DFT results

When the (010) surface of MgCdTe2 in C2/m (4.2 Å film) is calculated with HSE06, the theoretical minimum direct energy gap is 1.895 eV.
When BaIrIn4 in Pmma is calculated with HSE06, the mean density of states in a window of roughly ±0.4 eV centred on EF is 0.276 states/eV per atom.
When Al substituting for Si in Co2HfSi2 in I4/mmm (1 in 10) is calculated with r2SCAN+SOC, the mean density of states in a window of roughly ±0.4 eV centred on EF is 0.472 states/eV per atom.
We ran PBEsol on W replacing Ni (W_Ni) in Ba3NiO4 in R-3c (1 out of 4) and found that its theoretical maximum gap around the Fermi energy is 0.480 eV and its theoretical electronic gap between occupied and empty levels is 0.000 eV.
When neutral interstitial H (H_i) in VF3 in Pm-3m (F-rich limit, 32-atom supercell) is calculated with PBEsol, the defect formation enthalpy ΔHf is 2.38 eV.
We ran r2SCAN on neutral interstitial Cu (Cu_i) in SnGe in P-6m2 (supercell of 36 atoms) and found that its displacement d_max of the most displaced host atom is 0.137 Å.
When the (11-20) facet of In2CuAu3Sn3 in P3m1 (9.2 Å slab) is calculated with r2SCAN, the surface energy per unit area is 0.54 J m⁻².
When a neutral N vacancy (V_N) (next to 2 Mo, 1 Ti and 3 Zr) in Zr3TiMo2N6 in P-1 (supercell of 36 atoms) is calculated with MS-B86bl, the mean density of states in a window of roughly ±0.4 eV centred on EF is 0.395 states/eV per atom.
We ran HSE06 on the (11-20) facet of GaAl2N2P in P3m1 (6.7 Å slab) and found that its theoretical E_gap is 1.86 eV.
We ran PBEsol on Rb4I7Cl in Amm2 and found that its CBM effective mass is 0.65 m0.
We ran LDA on an isolated sheet of Ta2S in P4/nmm (1-layer) (remark: doubtful: it includes the strain energy of another functional's geometry) and found that its heat of formation is -0.65 eV/atom.
We ran PET-OMat-S (machine-learned potential) on CoNi3Cu2 in P4mm and found that its heat of formation is 0.04 eV/atom.
We ran rVV10 on the (001) facet of IrCo in I4_1/amd (5.6 Å slab) (remark: doubtful) and found that its work function Φ is 5.52 eV.
We ran SCAN+rVV10 on the (100) facet of NaCaClBr2 in Cmcm (8.2 Å slab) (remark: doubtful: it includes the strain energy of another functional's geometry) and found that its surface energy per unit area is 0.47 J m⁻².
We ran PBEsol on Ge replacing P (Ge_P) in SrRuP2O8 in C2/m (1 out of 6) and found that its mean density of states in a window of roughly ±0.4 eV centred on EF is 0.232 states/eV per atom, its spin polarisation near the Fermi level is -50.05 %, its total spin moment ms of the cell is 6.973 μ_B and its maximum site-projected spin moment is 1.296 μ_B.
We ran r2SCAN on Al6B2N2As5P in P1 and found that its cell volume per atom is 16.9 A^3/atom.